With DFT (r2SCAN), we obtain for the (131) surface of CeCuSi2 in Cmcm a DFT-r2SCAN H<sub>2</sub>O adsorption energy of -0.70 eV, a DFT-r2SCAN NH<sub>3</sub> adsorption energy of -0.87 eV and a r2SCAN adsorption energy difference (H<sub>2</sub>O minus NH<sub>3</sub>) of 0.173 eV.

With DFT (r2SCAN), we obtain for the (301) surface of Ru<sub>4</sub>Ir<sub>5</sub> in No. 139 a DFT-r2SCAN H<sub>2</sub>O adsorption energy of -0.68 eV, a DFT-r2SCAN NH<sub>3</sub> adsorption energy of -1.20 eV and a r2SCAN adsorption energy difference (H<sub>2</sub>O minus NH<sub>3</sub>) of 0.519 eV.

Calculations on the (101) surface of BaPd<sub>2</sub>Sb in No. 62 (slab: large) with DFT (r2SCAN) yield a DFT-r2SCAN H<sub>2</sub>O adsorption energy of -0.82 eV, a DFT-r2SCAN NH<sub>3</sub> adsorption energy of -0.68 eV and a r2SCAN adsorption energy difference (H<sub>2</sub>O minus NH<sub>3</sub>) of -0.14 eV.

With DFT (r2SCAN), we obtain for CaLaCu<sub>4</sub> in No. 71 a DFT-r2SCAN H<sub>2</sub>O adsorption energy of -0.73 eV, a DFT-r2SCAN NH<sub>3</sub> adsorption energy of -0.82 eV and a r2SCAN adsorption energy difference (H<sub>2</sub>O minus NH<sub>3</sub>) of 0.094 eV.

With DFT (r2SCAN), we obtain for the (010) surface of CaYCu<sub>3</sub> in No. 63 a DFT-r2SCAN H<sub>2</sub>O adsorption energy of -0.79 eV, a DFT-r2SCAN NH<sub>3</sub> adsorption energy of -0.68 eV and a r2SCAN adsorption energy difference (H<sub>2</sub>O minus NH<sub>3</sub>) of -0.108 eV.

With DFT (r2SCAN), we obtain for the (001) surface of Mn4Ni15Sb in P4/mmm a DFT-r2SCAN H<sub>2</sub>O adsorption energy of -0.54 eV, a DFT-r2SCAN NH<sub>3</sub> adsorption energy of -0.84 eV and a r2SCAN adsorption energy difference (H<sub>2</sub>O minus NH<sub>3</sub>) of 0.291 eV.

With DFT (r2SCAN), we obtain for chalcopyrite magnesium silicon arsenide a DFT-r2SCAN H<sub>2</sub>O adsorption energy of -1.37 eV.

With DFT (r2SCAN), we obtain for the (210) surface of NdRhGe in No. 62 (slab: large) a DFT-r2SCAN H<sub>2</sub>O adsorption energy of -1.06 eV, a DFT-r2SCAN NH<sub>3</sub> adsorption energy of -0.96 eV and a r2SCAN adsorption energy difference (H<sub>2</sub>O minus NH<sub>3</sub>) of -0.10 eV.